formula  symmetry  case  theory  remark  result
CuMg3Zn2  Amm2, #38  -  optB86b-vdW  -  density of states within about 0.4 eV of the Fermi energy 0.322 states/eV per atom
HfTiNbPd  Cmm2  -  optPBE-vdW  -  density of states within about 0.4 eV of the Fermi energy 1.008 states/eV per atom
Au10TaV  Imm2, #44  -  LDA  not the ground state  density of states within about 0.4 eV of the Fermi energy 0.578 states/eV per atom; electron spin polarization in an energy window around EF 14.77 %; largest on-site spin moment 1.107 Bohr magnetons
Hf2SnPtSe8  P2/m  -  r2SCAN  -  density of states within about 0.4 eV of the Fermi energy 0.225 states/eV per atom
TiW3S5Te3  P3m1  -  PBEsol  -  density of states within about 0.4 eV of the Fermi energy 0.281 states/eV per atom
Cu2LaNi3  P6/mmm, #191  -  LDA (VWN)  -  density of states within about 0.4 eV of the Fermi energy 0.672 states/eV per atom
InN6ScZr4  C2/m, #12  -  HISS  -  density of states within about 0.4 eV of the Fermi energy 0.161 states/eV per atom; mixing energy relative to ScZr2N3 and InZr2N3 in the P-3m1 structure 15.43 meV per atom
Zr6CN5  P-31m  on the lattice of Nb6CN5  LDA  -  density of states within about 0.4 eV of the Fermi energy 0.278 states/eV per atom
MgGdSc2Pt2  C2/m  -  HSE12s  -  density of states within about 0.4 eV of the Fermi energy 0.599 states/eV per atom; electron spin polarization in an energy window around EF -3.04 %; largest on-site spin moment 7.224 Bohr magnetons
AlB2-type TiB2  P6/mmm  -  r2SCAN  -  density of states within about 0.4 eV of the Fermi energy 0.138 states/eV per atom; intraband plasma frequency ωp (isotropic average) 3.786 eV; Drude ħω_p (ab-plane component) 3.881 eV; free-carrier plasma energy in the c direction 3.588 eV; direction-averaged ρλ 21.97 10⁻¹⁶ Ω m²; ρ0λ within the basal plane 20.30 10⁻¹⁶ Ω m²
As4CuRe3V4  I4mm, #107  -  r2SCAN  -  density of states within about 0.4 eV of the Fermi energy 0.536 states/eV per atom; ω_max(Γ) of the simulation cell 346.3 cm-1
AlAsIn4N2Sb2  Cm, #8  -  HSE06  -  density of states within about 0.4 eV of the Fermi energy 0.110 states/eV per atom
B2F8Ta  C2/m, #12  -  rVV10  doubtful: a missing or small moment may come from starting with too little spin, or none  density of states within about 0.4 eV of the Fermi energy 0.594 states/eV per atom
AlB2-type zirconium boride  -  -  HSE03  -  density of states within about 0.4 eV of the Fermi energy 0.098 states/eV per atom
Rh9TiV2  P-3m1, #164  -  HSE06  -  density of states within about 0.4 eV of the Fermi energy 0.424 states/eV per atom
AlIn2MgSr2  Cm, #8  -  LDA  -  density of states within about 0.4 eV of the Fermi energy 0.466 states/eV per atom
ordered NbS1.25Se0.75  Cm, #8  at the lattice parameters of Mo4S5Se3  rVV10  -  density of states within about 0.4 eV of the Fermi energy 0.730 states/eV per atom
C2TiW  P31m, #157  -  LDA  -  density of states within about 0.4 eV of the Fermi energy 0.471 states/eV per atom
LaCo2NiC  P4/mmm  -  r2SCAN+rVV10  -  density of states within about 0.4 eV of the Fermi energy 0.678 states/eV per atom
Ag2PbSeTe2  Cmc21, #36  -  r2SCAN  -  density of states within about 0.4 eV of the Fermi energy 0.497 states/eV per atom
Hf3Pb4Y4Zr  C2/m, #12  at the lattice parameters of Y4Hf3ZrSb4  MS-PBEl  -  density of states within about 0.4 eV of the Fermi energy 1.055 states/eV per atom
GaZnZr4  I422, #97  -  PBEsol  -  density of states within about 0.4 eV of the Fermi energy 0.945 states/eV per atom
CoNi2RuSi8  P4/mmm, #123  -  PBEsol  -  density of states within about 0.4 eV of the Fermi energy 0.331 states/eV per atom; polycrystalline shear modulus in the Voigt-Reuss-Hill approximation 54.72 GPa; aggregate Young's modulus Y (VRH) 148.3 GPa; stiffness matrix element C11 200.7 GPa; stiffness matrix element C12 149.4 GPa; stiffness matrix element C13 154.8 GPa
PbSe2 (lead diselenide)  Pa-3, #205  at the lattice parameters of PbS2  optB88-vdW  doubtful  density of states within about 0.4 eV of the Fermi energy 0.441 states/eV per atom